Calculated properties

At the HISS level, an N vacancy near the interface of SiO2 on Si3N4 (0.7 Å into the amorphous Si3N4 from interface 1, at a site bonded to 3 Si) (remark: one site in one model; shallow levels aren't counted; the defect moves or rebonds away from this site) shows a stable charge state at the a-Si$_3$N$_4$ VBM of 1 e and a stable charge state with the Fermi level at the conduction band minimum of a-Si$_3$N$_4$ of -1 e.
At the HISS level, near-interfacial V_N in an amorphous Al$_2$O$_3$/Si$_3$N$_4$ bilayer, both layers amorphous (site with 2 Al and 2 Si neighbors in amorphous Si$_3$N$_4$, 0.2 Å away from interface 2) (remark: one site in one model; shallow levels aren't counted; the defect moves or rebonds away from this site; includes a wider rearrangement of the stack) shows a stable charge state at the a-Si$_3$N$_4$ VBM of 3 e and a stable charge state with the Fermi level at the conduction band minimum of a-Si$_3$N$_4$ of -1 e.